Formula, System, Theory, Remark, Result
I adatom overlayer on N/Ti-terminated TiN(100), 1.07 nm² cell, rev-vdW-DF2, -, "work function at a coverage of 3.7 per nm² 5.60 eV; Δq_Bader per adsorbate (mean, negative for electron gain) at 3.7 nm⁻² -0.47 e; work function at a coverage of 4.7 per nm² 5.57 eV; Δq_Bader per adsorbate (mean, negative for electron gain) at 4.7 nm⁻² -0.42 e; work function at a coverage of 5.6 per nm² 5.56 eV; Δq_Bader per adsorbate (mean, negative for electron gain) at 5.6 nm⁻² -0.39 e"
an adlayer of Cp on Mo(321), 1.11 nm² cell, rev-vdW-DF2, "a forced packing, past saturation", "work function at a coverage of 4.5 per nm² 3.94 eV; Δq_Bader per adsorbate (mean, negative for electron gain) at 4.5 nm⁻² -0.91 e; work function at a coverage of 5.4 per nm² 4.10 eV; Δq_Bader per adsorbate (mean, negative for electron gain) at 5.4 nm⁻² -0.89 e"